Computed values

Q: What does PET-OMat-S (machine-learned potential) give for an Al-for-Mg substitution in Mg4TeO7 (F-43m, cubic) (1 of 8 replaced)?
A: The substitution energy is -1.41 eV.

Task: estimate the LDA result for Fe substituting for Ga (site 1 of 4) in InGa4AlP6 (P3m1) (1 in 12) (remark: doubtful: it includes the strain energy of another functional's geometry).
Answer: substitution energy 1.98 eV

Task: estimate the r2SCAN+D3(BJ) result for a Ge-for-Ga substitution (next to 1 Ga and 3 Te) in ordered GaTe0.5Se0.5 (P63mc, hexagonal) (1 of 16 replaced) (remark: doubtful: it includes the strain energy of another functional's geometry).
Answer: substitution energy 1.52 eV

Task: estimate the PBEsol result for Pb substituting for Ag in LaAgZnAs2 (P3m1) (1 in 6).
Answer: substitution energy 1.67 eV

Task: estimate the PBE result for a Sb-for-Pb substitution in clausthalite (PbSe) (1 of 16 replaced) (remark: doubtful).
Answer: substitution energy 1.25 eV

Task: estimate the PBE result for an As-for-Ge substitution in FeSi-type CoGe (1 of 16 replaced) (remark: doubtful: it includes the strain energy of another functional's geometry).
Answer: substitution energy 0.37 eV

Task: estimate the PBEsol result for a Ga-for-C substitution in CaCdC2O6 (R-3, rhombohedral) (1 of 8 replaced).
Answer: substitution energy 2.83 eV

Task: estimate the PET-OMat-S (machine-learned potential) result for N substituting for C (next to 3 Mo and 1 Si) in MoSiC2 (P63mc) (1 in 16).
Answer: substitution energy -1.57 eV